Relaxed structures from a DFT study of Ge on Ga's site at the As core of the perfect 60° dislocation in GaAs (F-43m)

They can include metastable forms and reference structures, such as a clean host or a free molecule. Learned potentials proposed many of the starting structures, and made any amorphous part.

The defect in the dipole's cell (As288Ga287Ge, charge +1), relaxed in r2SCAN:
576
Lattice="18.9511 -19.7375 -0.8986 22.6495 19.7375 0.508 0 0 16.0337" pbc="T T T"
As 24.824 -0.434 -0.226
As 23.017 -3.709 0.015
Ga 18.341 -2.879 0.002
Ga 25.323 -2.87 0.017
Ga 23.182 -6.172 0.143
As 16.104 -3.752 0.092
As 20.64 -16.856 0.21
Ga 23.013 -16.016 0.216
As 23.186 -13.554 0.237
As 25.608 -10.279 0.23
Ga 20.926 -9.45 0.224
As 20.874 -6.99 0.165
As 27.959 -6.922 0.208
Ga 16.269 -6.194 0.226
As 30.338 -3.435 0.19
Ga 16.121 -16.032 0.269
As 16.274 -13.579 0.327
Ga 25.552 -12.77 0.251
Ga 18.577 -12.737 0.267
As 18.622 -10.282 0.268
Ga 27.953 -9.441 0.273
Ga 30.301 -5.992 0.274
Ga 14.069 -9.48 0.387
As 14.013 -7.057 0.391
Ga 11.65 -3.017 0.411
As 11.143 -0.636 0.374
As 11.785 -10.287 0.511
Ga 32.878 -2.737 0.495
Ga 9.472 -6.369 0.618
As 7.161 -7.05 0.724
As 9.472 -3.98 0.741
As 40.434 -0.434 0.66
As 33.505 -0.316 0.737
Ga 35.915 0.447 0.693
As 36.46 2.871 0.838
Ga 5.165 -2.859 0.879
Ga 1.205 0.445 1.046
Ga 32.138 3.97 1.008
Ga 34.444 7.044 0.961
As 5.716 -0.441 1.079
Ga 8.128 0.362 1.081
As 8.826 2.756 1.14
As 29.903 3.11 1.144
As 32.131 6.359 1.06
Ga 27.563 7.074 1.24
Ga 29.814 10.278 1.163
Ga 11.372 3.464 1.277
As 11.318 6.007 1.256
Ga 13.657 6.929 1.332
As 13.659 9.447 1.278
As 27.522 9.495 1.257
Ga 25.33 13.586 1.34
Ga 25.447 3.742 1.413
As 18.408 6.154 1.41
As 25.315 6.187 1.354
Ga 20.715 6.984 1.405
As 20.67 9.445 1.377
Ga 16.005 10.274 1.351
Ga 22.974 10.28 1.351
As 23.027 12.738 1.38
As 16.065 12.762 1.355
Ga 18.426 13.559 1.397
As 25.502 16.041 1.419
As 16.259 2.839 1.471
As 23.212 2.86 1.506
Ga 18.563 3.69 1.496
As 18.624 16.023 1.457
Ga 20.998 16.866 1.464
As 14.449 -0.538 1.568
Ga 16.682 0.391 1.673
Ga 23.621 0.421 1.735
As 21.364 -0.441 1.755
As 28.275 -0.358 1.775
As 19.521 -3.715 2.028
Ga 21.798 -2.882 1.989
As 26.606 -3.658 2.065
Ga 14.934 -2.93 2.076
Ga 28.95 -2.771 2.123
Ga 30.27 0.903 2.068
Ga 19.532 -16.018 2.223
Ga 22.035 -12.729 2.242
As 22.092 -10.265 2.23
Ga 24.423 -9.454 2.224
As 17.421 -7.011 2.231
As 24.39 -6.978 2.162
Ga 19.699 -6.17 2.161
Ga 26.717 -6.138 2.188
As 17.199 -16.88 2.259
As 19.708 -13.561 2.263
Ga 15.18 -12.727 2.346
As 29.119 -10.317 2.296
Ga 17.483 -9.457 2.278
As 31.477 -6.886 2.309
As 15.199 -10.293 2.376
Ga 12.87 -6.264 2.41
As 12.749 -3.848 2.398
Ga 10.637 -9.519 2.537
Ga 33.856 -6.12 2.455
As 34.017 -3.636 2.505
As 10.611 -7.118 2.595
Ga 36.454 -2.86 2.568
As 36.975 -0.43 2.685
Ga 39.357 0.424 2.675
Ga 6.07 -6.213 2.753
Ga 8.453 -3.096 2.79
Ga 32.573 0.732 2.786
As 6.155 -3.78 2.855
Ga 35.462 3.792 2.862
As 35.539 6.214 2.944
As 2.274 -0.414 3.045
As 33.172 3.088 2.981
As 9.041 -0.728 3.089
Ga 4.647 0.441 3.08
As 5.202 2.866 3.108
Ga 7.646 3.626 3.143
Ga 30.996 7.115 3.088
As 30.964 9.518 3.145
Ga 28.762 3.903 3.166
As 7.76 6.114 3.163
As 28.718 6.311 3.227
Ga 10.139 6.894 3.239
As 12.672 2.712 3.319
As 24.112 9.455 3.348
Ga 12.489 10.322 3.261
Ga 26.393 10.303 3.277
As 26.423 12.74 3.327
Ga 13.151 0.245 3.45
As 26.599 2.913 3.423
Ga 14.995 3.643 3.43
As 14.882 6.127 3.359
As 21.884 6.16 3.414
Ga 17.211 6.97 3.401
Ga 24.162 7.006 3.362
As 17.181 9.446 3.364
Ga 19.511 10.265 3.381
As 19.572 12.731 3.398
Ga 21.9 13.565 3.394
Ga 24.43 16.89 3.439
As 19.768 2.858 3.525
Ga 22.042 3.704 3.495
As 22.097 16.024 3.459
As 17.896 -0.444 3.727
Ga 20.159 0.412 3.718
Ga 27.044 0.497 3.727
As 24.824 -0.434 3.783
As 23.017 -3.71 4.023
Ga 18.338 -2.878 4.01
Ga 25.323 -2.871 4.025
As 16.1 -3.751 4.099
As 20.642 -16.857 4.217
Ga 23.018 -16.019 4.213
As 23.187 -13.555 4.244
As 25.607 -10.273 4.24
Ga 20.926 -9.45 4.232
As 20.874 -6.99 4.174
As 27.959 -6.92 4.217
Ga 16.267 -6.192 4.234
Ga 23.182 -6.173 4.151
As 30.339 -3.434 4.199
Ga 16.121 -16.033 4.276
As 16.275 -13.579 4.335
Ga 25.55 -12.761 4.26
Ga 18.577 -12.738 4.274
As 18.623 -10.282 4.276
Ga 27.953 -9.438 4.281
Ga 30.301 -5.991 4.282
Ga 14.068 -9.478 4.394
As 14.011 -7.055 4.397
Ga 11.643 -3.017 4.422
As 11.13 -0.643 4.386
As 11.784 -10.285 4.518
Ga 32.879 -2.737 4.503
Ga 9.471 -6.37 4.628
As 7.16 -7.051 4.732
As 9.469 -3.986 4.75
As 40.429 -0.435 4.671
As 33.506 -0.316 4.745
Ga 35.917 0.447 4.701
As 36.461 2.87 4.846
Ga 5.164 -2.857 4.882
Ga 32.138 3.971 5.017
Ga 34.443 7.046 4.969
As 5.71 -0.441 5.081
Ga 8.132 0.337 5.074
Ga 1.197 0.446 5.054
As 8.822 2.745 5.146
As 32.131 6.36 5.068
As 29.903 3.111 5.153
Ga 27.562 7.074 5.249
Ga 29.813 10.278 5.172
Ga 11.357 3.459 5.28
As 11.316 6.006 5.263
Ga 13.654 6.928 5.339
As 13.659 9.447 5.286
As 27.522 9.494 5.265
Ga 25.329 13.587 5.347
Ga 25.447 3.742 5.422
As 18.407 6.153 5.418
As 25.314 6.187 5.362
Ga 20.713 6.983 5.413
As 20.67 9.444 5.385
Ga 16.004 10.274 5.359
Ga 22.974 10.28 5.359
As 23.026 12.737 5.388
As 16.065 12.761 5.364
Ga 18.425 13.558 5.406
As 25.501 16.04 5.426
As 16.254 2.837 5.476
As 23.212 2.859 5.514
Ga 18.558 3.688 5.503
As 18.622 16.023 5.466
Ga 20.996 16.866 5.473
As 14.436 -0.538 5.575
Ga 16.671 0.389 5.684
Ga 23.62 0.42 5.743
As 21.363 -0.441 5.762
As 28.275 -0.358 5.784
As 19.52 -3.715 6.036
Ga 21.796 -2.882 5.997
As 26.606 -3.658 6.074
Ga 14.933 -2.927 6.084
Ga 28.951 -2.771 6.131
Ga 30.271 0.903 6.073
Ga 19.531 -16.018 6.228
Ga 22.035 -12.729 6.248
As 22.092 -10.266 6.238
Ga 24.423 -9.454 6.235
As 17.42 -7.011 6.238
As 24.39 -6.979 6.172
Ga 19.699 -6.17 6.169
Ga 26.717 -6.138 6.197
As 17.198 -16.88 6.267
As 19.708 -13.561 6.271
As 29.119 -10.317 6.305
Ga 17.482 -9.457 6.285
As 31.477 -6.886 6.318
Ga 15.18 -12.726 6.354
As 15.198 -10.292 6.383
Ga 12.87 -6.266 6.42
As 12.75 -3.853 6.402
Ga 10.638 -9.521 6.546
Ga 33.855 -6.121 6.463
As 34.016 -3.636 6.514
As 10.612 -7.121 6.605
Ga 36.453 -2.86 6.577
As 36.974 -0.43 6.695
Ga 39.355 0.424 6.685
Ga 6.07 -6.212 6.76
Ga 8.455 -3.097 6.796
Ga 32.573 0.732 6.793
As 6.155 -3.779 6.859
Ga 35.462 3.792 6.87
As 33.172 3.087 6.989
As 35.539 6.214 6.951
As 9.04 -0.728 7.106
As 2.27 -0.414 7.053
Ga 4.641 0.443 7.074
As 5.199 2.868 7.112
Ga 7.643 3.629 7.136
Ga 30.996 7.115 7.096
Ga 28.761 3.903 7.174
As 7.758 6.116 7.169
As 28.718 6.311 7.235
Ga 10.138 6.894 7.243
As 30.964 9.517 7.153
As 12.668 2.709 7.324
Ga 12.489 10.321 7.269
Ga 26.393 10.303 7.285
As 26.423 12.74 7.334
As 26.598 2.913 7.432
Ga 14.993 3.64 7.437
As 14.88 6.124 7.366
As 21.883 6.159 7.422
Ga 17.21 6.968 7.409
Ga 24.162 7.006 7.37
As 17.18 9.445 7.372
As 24.112 9.455 7.356
Ga 19.51 10.264 7.39
As 19.572 12.73 7.407
Ga 21.9 13.564 7.402
Ga 24.429 16.89 7.445
Ga 13.142 0.244 7.465
As 19.768 2.858 7.532
Ga 22.042 3.704 7.503
As 22.096 16.023 7.467
As 17.896 -0.445 7.733
Ga 20.159 0.411 7.725
Ga 27.044 0.497 7.735
As 24.824 -0.434 7.79
As 23.017 -3.709 8.031
Ga 18.338 -2.879 8.018
Ga 25.323 -2.871 8.033
As 16.1 -3.752 8.105
As 20.639 -16.856 8.225
Ga 23.011 -16.016 8.213
Ga 20.926 -9.45 8.24
As 20.874 -6.99 8.181
As 27.959 -6.922 8.226
Ga 16.268 -6.193 8.242
Ga 23.181 -6.172 8.16
As 30.338 -3.436 8.207
Ga 16.121 -16.032 8.284
As 16.274 -13.578 8.343
As 23.185 -13.554 8.252
Ga 25.551 -12.77 8.27
Ga 18.577 -12.737 8.282
As 18.622 -10.282 8.284
As 25.607 -10.279 8.251
Ga 27.953 -9.441 8.29
Ga 30.301 -5.992 8.291
Ga 14.068 -9.479 8.403
As 14.011 -7.056 8.407
Ga 11.648 -3.026 8.427
As 11.123 -0.655 8.411
As 11.785 -10.288 8.526
Ga 32.878 -2.737 8.512
Ga 9.472 -6.375 8.638
As 7.16 -7.052 8.739
As 40.43 -0.434 8.682
Ga 35.916 0.447 8.71
As 9.472 -3.988 8.755
As 33.505 -0.316 8.754
Ga 5.163 -2.861 8.883
As 36.46 2.871 8.854
Ga 32.138 3.97 9.025
Ga 34.444 7.043 8.977
As 5.7 -0.44 9.083
Ga 1.2 0.446 9.063
Ga 8.099 0.362 9.059
As 8.817 2.753 9.148
As 32.131 6.359 9.077
As 29.903 3.11 9.161
Ga 29.813 10.276 9.179
Ga 11.364 3.462 9.285
As 11.316 6.006 9.27
Ga 13.656 6.927 9.346
Ga 27.562 7.073 9.257
As 13.658 9.446 9.294
As 27.522 9.494 9.273
Ga 25.447 3.742 9.43
As 18.407 6.153 9.426
As 25.314 6.187 9.37
Ga 20.714 6.983 9.421
As 20.67 9.444 9.394
Ga 16.004 10.273 9.367
Ga 22.974 10.28 9.368
As 23.026 12.738 9.396
As 16.064 12.761 9.372
Ga 18.425 13.558 9.414
Ga 25.329 13.585 9.355
As 25.5 16.04 9.434
As 16.257 2.836 9.482
As 23.212 2.86 9.522
Ga 18.561 3.688 9.511
As 18.622 16.023 9.475
Ga 20.996 16.866 9.482
As 14.441 -0.542 9.58
Ga 16.676 0.388 9.691
As 21.364 -0.441 9.769
As 28.275 -0.359 9.792
Ga 23.621 0.421 9.751
As 19.521 -3.716 10.043
Ga 21.797 -2.882 10.005
As 26.605 -3.658 10.082
Ga 14.937 -2.931 10.093
Ga 28.95 -2.771 10.139
Ga 30.27 0.903 10.084
Ga 19.53 -16.017 10.238
As 22.091 -10.266 10.247
Ga 24.422 -9.454 10.243
As 17.421 -7.011 10.246
As 24.39 -6.978 10.18
Ga 19.699 -6.17 10.178
Ga 26.717 -6.138 10.205
As 17.198 -16.88 10.276
As 19.706 -13.56 10.279
Ga 22.034 -12.729 10.257
As 29.118 -10.322 10.314
Ga 17.483 -9.458 10.294
As 31.476 -6.889 10.326
Ga 15.18 -12.727 10.362
As 15.199 -10.293 10.392
Ga 12.871 -6.267 10.43
As 12.752 -3.851 10.414
Ga 33.854 -6.122 10.472
As 34.016 -3.637 10.522
Ga 10.639 -9.526 10.554
As 10.615 -7.127 10.611
Ga 36.452 -2.861 10.586
As 36.972 -0.43 10.703
Ga 39.354 0.424 10.694
Ga 6.075 -6.215 10.767
Ga 8.465 -3.103 10.802
Ga 32.573 0.732 10.802
As 6.163 -3.776 10.86
Ga 35.463 3.791 10.879
As 33.172 3.087 10.998
As 35.539 6.214 10.96
As 9.116 -0.713 11.076
As 2.272 -0.414 11.067
Ga 4.639 0.456 11.069
As 5.184 2.874 11.12
Ga 7.623 3.611 11.133
Ga 30.996 7.114 11.104
Ga 28.761 3.903 11.183
As 7.758 6.101 11.185
As 28.718 6.31 11.244
As 30.965 9.516 11.161
As 12.681 2.709 11.325
Ga 10.137 6.887 11.252
Ga 12.488 10.318 11.278
Ga 26.395 10.304 11.294
As 26.426 12.742 11.342
As 26.598 2.913 11.44
Ga 15.006 3.643 11.445
As 14.882 6.125 11.374
As 21.884 6.16 11.43
Ga 17.212 6.969 11.417
Ga 24.163 7.007 11.378
As 17.181 9.445 11.38
As 24.113 9.456 11.364
Ga 19.511 10.265 11.398
As 19.572 12.73 11.415
Ga 21.9 13.564 11.41
Ga 13.171 0.25 11.475
As 19.769 2.858 11.54
Ga 22.043 3.704 11.511
As 22.096 16.024 11.476
Ga 24.43 16.888 11.452
As 17.9 -0.445 11.741
Ga 20.162 0.412 11.733
Ga 27.044 0.497 11.743
As 24.824 -0.434 11.799
As 23.017 -3.709 12.04
Ga 18.341 -2.879 12.026
Ga 25.323 -2.871 12.042
As 16.104 -3.753 12.114
As 20.637 -16.854 12.235
Ga 23.009 -16.015 12.232
Ga 20.926 -9.45 12.249
As 20.874 -6.99 12.19
As 27.959 -6.922 12.234
Ga 23.181 -6.172 12.168
As 30.338 -3.436 12.216
Ga 16.121 -16.032 12.294
As 23.184 -13.553 12.262
Ga 25.548 -12.766 12.278
Ga 18.576 -12.737 12.291
As 18.622 -10.282 12.293
As 25.606 -10.277 12.257
Ga 27.953 -9.441 12.298
Ga 16.27 -6.195 12.251
Ga 30.301 -5.993 12.299
As 16.274 -13.579 12.352
Ga 14.069 -9.481 12.411
As 14.013 -7.058 12.415
Ga 11.658 -3.03 12.445
As 11.16 -0.644 12.436
As 11.785 -10.288 12.536
Ga 32.878 -2.738 12.52
Ga 9.475 -6.384 12.641
As 7.161 -7.052 12.748
As 40.429 -0.434 12.689
Ga 35.915 0.447 12.719
As 9.482 -3.996 12.755
As 33.504 -0.317 12.763
Ga 5.175 -2.885 12.892
As 36.46 2.87 12.863
Ga 32.138 3.97 13.034
Ga 34.444 7.043 12.986
As 5.697 -0.43 13.094
Ge 8.142 0.289 13.083
Ga 1.196 0.448 13.074
As 32.131 6.359 13.085
As 8.806 2.729 13.159
As 29.903 3.11 13.17
Ga 29.814 10.276 13.188
Ga 11.41 3.452 13.304
As 11.311 5.997 13.281
Ga 27.563 7.073 13.265
As 13.657 9.442 13.303
As 27.522 9.494 13.282
Ga 25.447 3.742 13.438
As 18.409 6.154 13.435
As 25.314 6.187 13.379
Ga 13.658 6.921 13.356
Ga 20.715 6.984 13.43
As 20.671 9.445 13.402
Ga 16.004 10.271 13.376
Ga 22.975 10.28 13.376
As 23.027 12.738 13.404
As 16.064 12.76 13.38
Ga 18.425 13.557 13.422
Ga 25.331 13.584 13.363
As 25.501 16.041 13.441
As 16.261 2.837 13.493
As 23.212 2.86 13.531
Ga 18.564 3.689 13.52
As 18.622 16.022 13.483
Ga 20.996 16.866 13.491
As 14.454 -0.542 13.591
Ga 16.687 0.39 13.7
As 21.365 -0.441 13.778
As 28.274 -0.358 13.8
Ga 23.622 0.421 13.76
Ga 21.798 -2.881 14.014
As 19.521 -3.715 14.053
As 26.606 -3.658 14.09
Ga 14.942 -2.933 14.102
Ga 28.95 -2.771 14.148
Ga 30.27 0.903 14.091
Ga 19.53 -16.016 14.249
As 24.39 -6.978 14.188
Ga 19.7 -6.17 14.186
Ga 26.717 -6.138 14.213
As 17.198 -16.88 14.285
As 19.706 -13.56 14.289
Ga 22.034 -12.729 14.268
As 22.091 -10.266 14.255
As 29.118 -10.321 14.321
Ga 17.483 -9.458 14.303
Ga 24.422 -9.454 14.251
As 17.422 -7.011 14.255
As 31.477 -6.888 14.334
Ga 15.18 -12.727 14.371
As 15.199 -10.293 14.401
Ga 12.873 -6.271 14.438
As 12.759 -3.856 14.427
Ga 33.855 -6.122 14.48
As 34.016 -3.637 14.531
Ga 10.639 -9.523 14.563
As 10.614 -7.122 14.622
Ga 36.452 -2.861 14.594
As 36.973 -0.43 14.711
Ga 39.354 0.424 14.703
Ga 6.068 -6.221 14.777
Ga 8.454 -3.141 14.794
Ga 32.572 0.732 14.811
As 6.15 -3.784 14.881
Ga 35.462 3.791 14.888
As 33.172 3.087 15.006
As 35.539 6.214 14.969
As 9.029 -0.759 15.131
As 2.283 -0.413 15.064
Ga 4.655 0.456 15.124
As 5.189 2.876 15.135
Ga 30.996 7.115 15.113
Ga 7.628 3.611 15.178
Ga 28.761 3.903 15.191
As 7.76 6.103 15.181
As 30.965 9.517 15.17
As 28.718 6.311 15.252
Ga 10.138 6.888 15.265
Ga 12.488 10.319 15.286
Ga 26.393 10.301 15.303
As 12.686 2.708 15.353
As 26.598 2.913 15.449
As 14.884 6.126 15.385
As 21.884 6.16 15.439
Ga 17.213 6.97 15.426
Ga 24.163 7.006 15.387
As 17.182 9.446 15.389
As 24.112 9.455 15.373
Ga 19.512 10.265 15.406
As 19.573 12.731 15.423
As 26.421 12.738 15.352
Ga 21.902 13.565 15.419
Ga 13.175 0.244 15.482
As 19.769 2.859 15.55
Ga 15.008 3.645 15.457
Ga 22.043 3.704 15.52
As 22.099 16.025 15.483
Ga 24.434 16.889 15.464
Ga 20.164 0.412 15.743
As 17.903 -0.444 15.752
Ga 27.044 0.497 15.752
